First-principles data

| crystal | symmetry | case | method | remark | result |
|---|---|---|---|---|---|
| Ag2HgPbS2Se2 | Fmm2 | - | r²SCAN | metallic, and in good metals electrons carry most of the heat; the lattice part leaves out scattering by electrons, so may be too high | lowest ω_opt(Γ) (< 0 if imaginary) 18.32 cm⁻¹; isotropic average of the lattice thermal conductivity tensor at room temperature 0.479 W/(m·K); average κ_L at room temperature (isotopically pure) 0.480 W/(m·K) |
| KNaZn2As2 | P-3m1 | - | LDA (VWN) | - | calculated direct band gap 0.273 eV |
| LaYCuZn | #216 | - | SOGGA | - | cell volume per atom 22.5 Å³/atom |
| CoNiCuAl3 | P3m1 | - | LDA | doubtful: it includes the strain energy of another functional's geometry | ΔH_f -0.52 eV per atom |
| CdSiBi2 | I-42d | +2% uniaxial strain along [100], other dimensions held | LDA | without LO-TO splitting | highest Γ-point phonon frequency 297 cm⁻¹ |
| CdZn3Hg2S5Se | #8 | biaxial ε_∥ = +3.6%, (001) plane | LDA | - | calculated direct band gap 0.196 eV |
| LuCuSn | #186 | - | r2SCAN+SOC | - | ΔH_f -0.61 eV per atom |
| Mg4SnTe5 | #71 | - | GGA-PBEsol | - | ΔH_f -0.71 eV per atom |